First-principles data

orthorhombic Mg3SSeTe in Imm2, #44 was studied in LAK (remark: doubtful: it includes the strain energy of another functional's geometry), where its E_f equals -1.32 eV per atom.

tetragonal LaAu4ZnIn in I-4m2, #119 was studied in SevenNet-l3i5 (machine-learned potential), where its E_f equals -0.53 eV per atom.